Simulation summary

crystal	symmetry	case	functional	remark	result
Pd₃V	Pm3̄m, no. 221	Pb-on-vanadium substitution (Pb_V), 25% Pb	r2SCAN-L	not the ground state	density of states within about 0.4 eV of the Fermi level 0.823 states/eV per atom; spin polarisation near the Fermi level 59.61 %; net spin moment of the cell 3.999 μB; largest spin moment on one atom 1.430 μB
NNi₂W₃	P4₁32, no. 213	neutral vacancy on the Ni sublattice (V_Ni), 24-atom cell	r2SCAN	-	largest shift of a host atom 0.079 Å
ordered Ta₀.₂₅Nb₀.₇₅Ru	P4/mmm, no. 123	(110) face, 6.4 Å film	PBEsol	-	work function 4.66 eV
SnTa₈	I4/mmm, no. 139	(110) face, 6.9 Å film	LDA	-	work function 4.64 eV
AgPd₂RhSc₄	R3̄m, no. 166	(101̄0) face, 6.7 Å film	r2SCAN	-	density of states within about 0.2 eV of the Fermi level 0.750 states/eV per atom
lead diselenide	I4/mcm, no. 140	(100) face, 6.4 Å film	MACE-MPA-0 (machine-learned potential)	-	surface energy 0.19 J/m²
MoRh₂	Pnma, no. 62	(100) face, 7.1 Å film	r2SCAN+D3(BJ)	-	density of states within about 0.2 eV of the Fermi level 1.096 states/eV per atom
AsBaTl	P3m1, no. 156	(112̄0) face, 9.2 Å film	HSE06	-	electron affinity 2.50 eV
Zr5Ge3	Fmmm	Ga substituting for Ge (9-fold site), 1 in 12	GAM	-	density of states within about 0.4 eV of the Fermi level 0.908 states/eV per atom
IrRhNi2Al4	P4/mmm	(110) surface, 4.1 Å film	N12	-	work function 4.59 eV
Fe15Pd	Pm-3m	neutral Fe vacancy (site 4 of 4), 32-atom cell, Fe-rich	r2SCAN	-	formation energy 2.00 eV
ordered Rb₀.₅Li₀.₅Cl	Cmcm, no. 63	S-on-Cl substitution (S_Cl) (4-fold site), 1 in 24	PBEsol	-	net spin moment of the cell 1 μB; largest spin moment on one atom 0.635 μB
ordered Zr₃Se₁.₅S₀.₅	Amm2, no. 38	-	PBEsol	-	bulk modulus 82 GPa
NbZr₂	-	(100) film, about 8 Å thick	v2-sregTM	-	theoretical band gap 0.00 eV
Mg₂O₆SbSc	R3, no. 146	neutral vacancy on the Sc sublattice (V_Sc), 40-atom cell	r2SCAN	-	mean outward shift of the defect site's first shell of neighbours 0.139 Å; largest shift of a host atom 0.336 Å
InSb₃Se₆	P2₁/m, no. 11	(010) face, 4.1 Å film	PBEsol	-	mean distance to the nearest neighbour 2.557 Å; distance between the film's outermost nuclei 3.295 Å; shortest distance between two atoms 2.437 Å